{"formula": "otherwise H-covered Si(001)-2×1", "case": "reaction H* + Cl* → HCl(g) (recombinative desorption) at neighbouring atoms of two dimers in one row (Si-H and Ge-Cl), 2.36 nm² cell", "xc": "transition-state theory on r2SCAN+rVV10", "remark": "this method missed its lab check on barriers; a lower path may exist; the saddle may be that of another motion", "log10 of the rate coefficient for crossing the barrier, in s⁻¹, at 400 °C": -5.4, "log10 of the rate coefficient for crossing the barrier, in s⁻¹, at 600 °C": -0.8, "log10 of the rate coefficient for crossing the barrier, in s⁻¹, at 800 °C": 2.1, "log10 of the rate coefficient for crossing the barrier, in s⁻¹, at 1000 °C": 4.1}
{"formula": "hydrogen-covered silicon (110) surface", "case": "reaction BCl3(g) + H* → BCl2* + HCl(g) (exchange with a surface group; the two bonds swap partners) at a surface Si atom, 1.25 nm² cell", "xc": "transition-state theory on HSE06-D3(BJ)//r2SCAN+rVV10", "remark": "not checked against measurements", "log10 of the rate constant in s⁻¹ from the adsorbed state at 800 °C": 3.6, "log10 of the rate constant in s⁻¹ from the adsorbed state at 1000 °C": 5.0}
{"formula": "alpha-cristobalite SiO2 (101) surface, single silanol coverage 4.9 /nm²", "case": "reaction O-SiH3* + H2O2 → O-SiH2(OOH)* + H2 (co-reactant's ligand exchange; following O-H* + SiH3(NiPr2) → O-SiH3* + HNiPr2; the grafted Si is bonded to one O of the surface), 1.63 nm² cell", "xc": "transition-state theory on rev-vdW-DF2//r2SCAN+rVV10", "remark": "r2SCAN+rVV10 missed its lab check on barriers; a lower path may exist", "log10 of the rate constant in s⁻¹ from the adsorbed state at 300 °C": 1.5, "log10 of the rate constant in s⁻¹ from the adsorbed state at 400 °C": 2.9}